Formula	Space group	System	Method	Remark	Result
Pr2Rh3Ge	R-3m	(01-12) surface	RPBE	on (01−12), nearest to Rh	Ea(N2(g) dissociative adsorption, RPBE) 1.25 eV; RPBE energy barrier for N2 dissociation from the molecularly adsorbed state 2.06 eV; ETS for N2 dissociation in RPBE 1.25 eV; DFT-RPBE energy of side-by-side N2 dissociation products 0.68 eV
B11 TiAu	P4/nmm	-	PBEsol	-	modulus of elasticity in shear 70 GPa; E-modulus 185 GPa
CaTa11N12	R32	-	r²SCAN	-	bulk elastic modulus 321 GPa
K2Y4Cu4Se9	C2/m	-	an optimally tuned hybrid (PBE-based)	-	tuned amount of Fock exchange in the short range 39.2 %; mean-square spread of the Wannier orbital chosen for optimal tuning 2.52 Å²
YGa7N8	Cm	-	G0W0 with spin-orbit coupling	-	calculated bandgap 3.10 eV
Bi5Cu4S10	C2/m	-	r²SCAN	-	magnetic moment 0.00 μB per atom
Ti6Ga2C	P-3m1	-	r²SCAN	-	highest magnetic moment on any atom 0.28 Bohr magnetons; μ_0M_s 0.00 T; magnitude of the spin polarisation P at the Fermi energy 0.00 %; FM stabilisation energy against the most favourable competing order -5 meV per magnetic atom
TiTaSb	I4/mmm	-	r²SCAN	-	modulus of elasticity in shear 44 GPa; E-modulus 117 GPa
K3SbSe4	R3c	-	HSE06	-	calculated Eg^dir 2.39 eV; bandgap calculated with spin–orbit coupling (SOC) 2.33 eV
La5AgSe8	I-4	-	r²SCAN+rVV10	-	magnetic moment 0.00 μB per atom
LiCd2GaS4	Pmn2_1	-	r²SCAN	with a line 90% as strong at 217 cm⁻¹	phonon frequency ω of the strongest Raman-active mode with ω > 50 cm⁻¹ 227 cm-1
Ge3SiO8	P3_221	iron in an interstitial position (Fe_i)	the study of a defect (r²SCAN, against HSE06's band edges)	-	defect formation energy (DFE) with EF at the center of the band gap, under defect-favoring growth conditions 0.92 eV; ΔEf of the interstitial (EF at mid-gap, μ of the pure element) 0.73 eV
CuInSiSe4(101) slab	I-4	-	r²SCAN+rVV10	may be polar	specific surface energy 0.57 J/m^2
La2Ni7	R-3m	-	r²SCAN	-	bulk elastic modulus 131 GPa
LaYO2(O2)	Cm	sodium dopant on an yttrium site (Na_Y)	the study of a defect (r²SCAN, against HSE06's band edges, with one trapped carrier's self-interaction removed)	-	defect formation energy (DFE) with EF at the center of the band gap, under defect-favoring growth conditions -1.22 eV
Ti2P(0001) slab	P-62m	-	r²SCAN	-	specific surface energy 2.16 J/m^2